## 4H-SiC (P63mc), Si on C's site next to interstitial C, 4H polytype, charge +1, spin 1/2, on the quasi-cubic site of C, about Cs symmetry, nucleus: C with 4 Si at 1.85 to 1.89 Å, 3.97 Å from the atom with the most spin, mean of 2 alike
DD-PBE0 on HSE06 geometries results
remark: this charge is never the stable one
isotropic ¹³C hyperfine coupling a: 9.49 MHz
axial ¹³C hyperfine coupling b (A∥ = a + 2b): 1.59 MHz
net spin on the atom (in its Voronoi cell): 0.015 electrons

## C (carbon) (Fd-3m, No. 227), Ge-vacancy complex (Vac_C–Ge_C), charge -1, spin 1/2, about C2h symmetry, nucleus: C with 3 C at 1.51 to 1.54 Å and 1 Ge at 2.00 Å, 2.74 Å from the atom with the most spin, mean of 2 alike
HSE06 results
isotropic ¹³C hyperfine coupling a: -13.8 MHz
axial ¹³C hyperfine coupling b (A∥ = a + 2b): -1.19 MHz
net spin on the atom (in its Voronoi cell): -0.012 electrons
net s spin on the atom (in its PAW sphere): -0.002 electrons
net p spin on the atom (in its PAW sphere): -0.007 electrons